DFT results

When Zn5S3SeTe (Imm2) is calculated with Stillinger-Weber (force field), the lowest optical phonon at the zone centre (negative if imaginary) is 54.18 cm⁻¹.
We ran Stillinger-Weber (force field) on the cadmium mercury zinc telluride CdHgZnTe$_{3}$ (Imm2) and found that its lowest optical phonon at the zone centre (negative if imaginary) is 48.48 cm⁻¹.
When the hafnium zirconium nitride Hf$_{5}$ZrN$_{6}$ (P$\bar{6}$2m) is calculated with PET-MAD-S 1.6 (machine-learned potential), the lowest optical phonon at the zone centre (negative if imaginary) is 133.8 cm⁻¹.
We ran PBEsol on the hafnium molybdenum nitride HfMoN$_{2}$ (P$\bar{6}$m2) and found that its lowest optical phonon at the zone centre (negative if imaginary) is 155.3 cm⁻¹.
We ran SevenNet-l3i5 (machine-learned potential) on TiTaGe2Si2 (F222) and found that its lowest optical phonon at the zone centre (negative if imaginary) is 125.5 cm⁻¹.
When intermetallic Fe$_{2}$Co$_{2}$PtNi (Amm2) is calculated with PET-OMat-S (machine-learned potential), the lowest optical phonon at the zone centre (negative if imaginary) is 122.7 cm⁻¹.
When the manganese iron palladium silicide MnFePdSi (F$\bar{4}$3m) is calculated with PBEsol, the lowest optical phonon at the zone centre (negative if imaginary) is 213.5 cm⁻¹.
When the nickel indium antimonide Ni$_{3}$In$_{2}$Sb$_{2}$ (C2/m) is calculated with PET-OMat-S (machine-learned potential), the lowest optical phonon at the zone centre (negative if imaginary) is 85.91 cm⁻¹.
We ran SevenNet-0 (machine-learned potential) on Ga$_{3}$SbS$_{4}$ (I4/mmm) and found that its lowest optical phonon at the zone centre (negative if imaginary) is -127.3 cm⁻¹.
When B$_{4}$N$_{2}$PAs (P3m1) is calculated with SevenNet-0 (machine-learned potential) (remark: doubtful: it relaxed to a cell whose proportions differ from the given one's by over 8%), the lowest optical phonon at the zone centre (negative if imaginary) is 113.5 cm⁻¹.
We ran PET-MAD-S 1.6 (machine-learned potential) on ScInN2 (I41/amd) and found that its lowest optical phonon at the zone centre (negative if imaginary) is 149.9 cm⁻¹.
We ran PBEsol on Zn5SeTe4 (R3m) and found that its lowest optical phonon at the zone centre (negative if imaginary) is 29.22 cm⁻¹.
When Mo$_{2}$P$_{2}$O (R$\bar{3}$m) is calculated with PET-MAD-S 1.6 (machine-learned potential), the lowest optical phonon at the zone centre (negative if imaginary) is 81.18 cm⁻¹.
We ran PBEsol+D3 on MgSn3O4 (Amm2) and found that its lowest optical phonon at the zone centre (negative if imaginary) is 76.39 cm⁻¹.
We ran Stillinger-Weber (force field) on ordered HgS$_{0.2}$Se$_{0.8}$ (R3m) and found that its lowest optical phonon at the zone centre (negative if imaginary) is 26.48 cm⁻¹.
We ran RPBE on SrCdSbF (P4/nmm) and found that its lowest optical phonon at the zone centre (negative if imaginary) is 53.76 cm⁻¹.